## 4H-SiC in P63mc, Pd on Si's site, 4H polytype, charge 0, spin 1, on the hexagonal site of Si, about Cs symmetry, nucleus: Si with 4 C at 1.85 to 1.90 Å, 3.11 Å from the atom with the most spin, mean of 2 alike
HSE06 hybrid DFT results
remark: the ground state is unsure; the isotropic part lacks core polarization
smallest-magnitude principal value of the ²⁹Si hyperfine tensor: 8.04 MHz
²⁹Si A-tensor principal component of second-largest magnitude: 8.41 MHz
²⁹Si principal hyperfine coupling constant of largest magnitude: 8.68 MHz

## α-quartz O2Si, (Zr_Si–F_O) defect complex, charge 0, spin 1/2, about C1 symmetry, nucleus: Si with 4 O at 1.61 to 1.62 Å, 4.83 Å from the atom with the most spin
HSE06 hybrid DFT results
remark: this charge is never the stable one; the isotropic part lacks core polarization
smallest-magnitude principal value of the ²⁹Si hyperfine tensor: -35.8 MHz
²⁹Si A-tensor principal component of second-largest magnitude: -35.8 MHz
²⁹Si principal hyperfine coupling constant of largest magnitude: -41.6 MHz

## beta-Si3N4 in P63/m, interstitial Ag, charge -2, spin 1/2, about Cs symmetry, nucleus: Si with 4 N at 1.80 to 1.92 Å and 1 Si at 2.37 Å, with the most spin, mean of 2 alike
HSE06 hybrid DFT results
remark: this charge is never the stable one; the isotropic part lacks core polarization
smallest-magnitude principal value of the ²⁹Si hyperfine tensor: -123 MHz
²⁹Si A-tensor principal component of second-largest magnitude: -127 MHz
²⁹Si principal hyperfine coupling constant of largest magnitude: -193 MHz